VIr2Al8 [Immm], (001) surface, 5.5 Å film | HISS+SOC | E_vac − EF: 4.54 eV
tetragonal PdNi2Al3(101) surface [P4/mmm], thickness t = 5.5 Å | GGA-PBEsol | E_vac − EF: 4.43 eV